DFT results

1. TaMnAl2 intermetallic (space group P4/mmm, no. 123): HSEsol (remark: doubtful: it relaxed to a cell whose proportions differ from the given one's by over 8%) magnetic moment 0.84 μB/atom
2. alpha-Sr2VO4 (space group I4/mmm), -1.5% biaxial strain in the (001) plane: DFT-r2SCAN strain normal to the (001) plane 1.144 %
3. SrCaSn2O6 (space group P4/mmm): SCAN formation energy -2.45 eV/atom
4. Nb8Cr intermetallic (space group I4/mmm, no. 139): GFN1-xTB (tight binding) shear modulus (Hill average) 40.84 GPa, Young's modulus (Hill average) 108.7 GPa, elastic constant C11 146.6 GPa, elastic constant C12 82.75 GPa, elastic constant C13 89.37 GPa, elastic constant C33 145.3 GPa